We ran r²SCAN+rVV10 on BaPb2O2Te (P21/m) and found that its electron effective mass is 0.50 m_e. When C7H6BNO2 (P21/c) is calculated with r²SCAN+rVV10, the calculated energy band gap is 3.65 eV. When Sr₂CaPbSe₄ (P2/m) is calculated with DFT-HSE06, the calculated smallest valence-to-conduction band separation at the same k-point is 2.97 eV, the calculated band-gap energy (incl. SOC) is 2.51 eV and the calculated smallest direct gap including spin–orbit coupling (SOC) is 2.57 eV. We ran r²SCAN+rVV10 on C₃₄H₂₄Cl₂O₆ (P1̄) and found that its electron effective mass is 5.80 m_e. We ran DFT-r2SCAN on tin-119 Mössbauer spectra of Ca₄Sn₂N (I4₁/amd) and found that its isomeric shift of Sn referred to CaSnO₃ or SnO₂ is 2.02 mm/s, its Sn Mössbauer ΔEQ is 2.01 mm/s, its EFG Vzz (Sn) is -24.2 ×10²¹ V/m² and its EFG asymmetry (Sn) is 0.10. We ran DFT-r2SCAN on HfZr₂Ni₉ (P4/mmm) and found that its Drude plasma energy ħΩ_p is 2.26 eV, its square root of the mean-square Fermi velocity is 3.25 ×10⁵ m/s, its ρλ is 52.5 ×10⁻¹⁶ Ω m², its smallest principal plasma frequency is 2.26 eV, its max. plasma freq. is 2.27 eV and its ρ × λ (best axis) is 49.4 ×10⁻¹⁶ Ω m². We ran DFT-r2SCAN on FeNiPd (I4mm) and found that its volume per atom is 12.6 Å^3/atom. We ran DFT-r2SCAN on Ni₄CoFeS₈ (F4̄3m) and found that its volume-specific absorption cross-section σ_abs/V of a small sphere in H₂O (400–700 nm) is 18 μm²/μm³ and its volume-specific absorption cross-section σ_abs/V of a small sphere in H₂O (700–1350 nm) is 5.9 μm²/μm³. When CuSe₆F₂ (P1̄) is calculated with r²SCAN+rVV10, the mean Bader charge on copper atoms is 1.01 e, the mean Bader charge on selenium atoms is 0.08 e and the mean Bader charge on fluorine atoms is -0.73 e. We ran r²SCAN+rVV10 on trimeric TcOF₄ and found that its ΔHf is -2.15 eV per atom. We ran DFT-r2SCAN on TlTa₃O₆(SeO₃)₂ (P3̄m1) and found that its elastic stiffness C11 is 212 GPa, its elastic stiffness C12 is 78.4 GPa, its elastic stiffness C13 is 27.9 GPa, its elastic stiffness C33 is 48.2 GPa, its elastic stiffness C44 is 7.4 GPa and its elastic stiffness C14 is 3.4 GPa. When Rb₄SmTm₃Se₈ (R3̄m) is calculated with r²SCAN+rVV10 shifted to the HSE06 gap, the static refractive index n(0) is 2.27, the ion-clamped dielectric constant is 5.16, the index of refraction at 589 nm is 2.41, the Δn(λ → ∞) is 0.104, the birefringence value (Δn) at λ = 589 nm is 0.145 and the lowest photon energy with direct absorption coefficient α_dir ≥ 1 μm⁻¹ is 3.44 eV. When MnSn₂SbSe₅ (Cmc2₁) is calculated with DFT-HSE06, the calculated energy band gap is 0.28 eV. When HoAu₃Al₇ (R3̄c) is calculated with DFT-r2SCAN, the volume-specific absorption cross-section σ_abs/V of a small sphere in H₂O (400–700 nm) is 9.7 μm²/μm³ and the volume-specific absorption cross-section σ_abs/V of a small sphere in H₂O (700–1350 nm) is 3.4 μm²/μm³. When Na3As-type Rb₃Sb is calculated with r²SCAN+rVV10, the volume per atom is 47.9 Å^3/atom. We ran DFT-r2SCAN on NbO₂ (I4₁/a) and found that its ΔHf is -2.79 eV per atom. Measurements on NbO2 (deformed rutile, I41/a) find a formation enthalpy of -188.9 kcal/mol (298.15 K, third-law analysis of data at 1177-1361 K, equilibrium with Cr).